| formula | case | functional | remark | result |
|---|---|---|---|---|
| gaseous AlCl3(PMe3) | name: trichloro(trimethylphosphine)aluminium | PBE0-D3(BJ)//ωB97X-D3(BJ) | not checked against measurements | ionisation energy (vertical) 9.69 eV; IE_ad 8.96 eV |
| gaseous Zn(OEt)2 | name: diethoxozinc | PBE0-D3(BJ)//ωB97X-D3(BJ) | not checked against measurements | ionisation energy (vertical) 9.08 eV; IE_ad 8.83 eV; adiabatic electron affinity 0.45 eV; vertical photodetachment energy of the anion 1.76 eV |
| gaseous PH2(NEtMe) | name: (ethylmethylamino)phosphine | PBE0-D3(BJ)//ωB97X-D3(BJ) | not checked against measurements | ionisation energy (vertical) 8.39 eV; IE_ad 7.57 eV |
| gaseous GaCl(OEt) | name: chloro(ethoxo)gallium | B2GP-PLYP-D3(BJ)//ωB97X-D3(BJ) | not checked against measurements | ionisation energy (vertical) 8.59 eV; IE_ad 7.51 eV; vertical electron affinity 1.91 eV; adiabatic electron affinity 2.66 eV; vertical photodetachment energy of the anion 3.26 eV |